{"formula": "orthorhombic Hf₃Ti₂Cu₃", "sg": "No. 71", "xc": "r2SCAN", "ρ × λ (worst axis) [×10⁻¹⁶ Ω m²]": 24.3}
{"formula": "hexagonal Laves phase GdRu₂", "xc": "r2SCAN", "ρ × λ (worst axis) [×10⁻¹⁶ Ω m²]": 12.1, "transport spin polarization P_t [%]": -14}